α-cristobalite SiO2(101) with 4.9 F per nm², ligand transfer F* + AlF(CH3)2 → CH3* + AlF2(CH3), which hands CH3 to a top Si atom (originally bonded to 3 O and 1 F), 1.63 nm² cell / RPBE//r²SCAN+rVV10 (remark: r2SCAN+rVV10 missed its lab check on barriers; a higher saddle may lie on the way) / activation barrier (from the adsorbed state) 0.99 eV / transition-state energy (relative to the separated reactants) 1.03 eV / reverse barrier (from the adsorbed products) 1.60 eV / overall barrier (largest rise from any state to a later one, desorption included) 1.03 eV